crystal & space group & method & remark & calculated band-gap energy [eV] \\
\hline
TlMnZrTe$_3$ & Cmcm, No. 63 & hybrid DFT (HSE06) & - & 0.00 \\
Ca$_2$FeN$_2$ & C2/m, No. 12 & GW (G0W0@r2SCAN) & - & 1.28 \\
CaZr$_5$N$_6$ & C2/m, No. 12 & DFT (r2SCAN) & - & 0.00 \\
SrHgSn & P63mc & hybrid DFT (HSE06) & - & 0.00 \\
Au$_8$Ga$_2$Ge & C2/m, No. 12 & hybrid DFT (HSE06) & - & 0.00 \\
In$_2$CrSnCl$_6$ & P$\bar{1}$, No. 2 & hybrid DFT (HSE06) & - & 2.49 \\
AgAl$_5$ & Pmmm, No. 47 & DFT (r2SCAN) & - & 0.00 \\
ScPdP & Pnma, No. 62 & hybrid DFT (HSE06) & - & 0.00 \\
LiSc$_2$NbN$_4$ & Fmm2, No. 42 & hybrid DFT (HSE06) & - & 1.61 \\
Ba$_2$MgPt$_3$Sb$_4$ & P$\bar{4}$m2, No. 115 & hybrid DFT (HSE06) & - & 0.00 \\
Rb$_3$WF$_6$ & P4/mnc, No. 128 & hybrid DFT (HSE06) & - & 2.49 \\
SrSi & Cmcm, No. 63 & DFT (r2SCAN) & - & 0.00 \\
Th4P3S & R-3m & DFT (r2SCAN) & - & 0.00 \\
Rb$_3$Tl$_3$MgCl$_8$ & R$\bar{3}$m, No. 166 & hybrid DFT (HSE06) & - & 4.80 \\
CuNiSnO$_4$ & Imma, No. 74 & hybrid DFT (HSE06) & - & 2.05 \\
LiBaTmTe$_3$ & Cmcm, No. 63 & hybrid DFT (HSE06) & 4f levels left out & 1.53 \\